First-principles data

Compound & Space group & Method & Unscreened Drude plasma frequency ħω_p [eV] & Minimum unscreened plasma energy over polarizations [eV] & Opaque-surface solar absorptance α$_{sol}$ [%] & Fraction of daylight transmitted by a 10-nm-thick film [%] & Width of the energy range where the principal components of Re ε differ in sign [eV] & Mean ε2 over 800–2500 nm (interband only, no Drude term) \\
\hline
TaAlB$_{4}$ & Immm, #71 & r²SCAN & 5.17 & 5.02 & 44 & 28 & 0.00 & 28 \\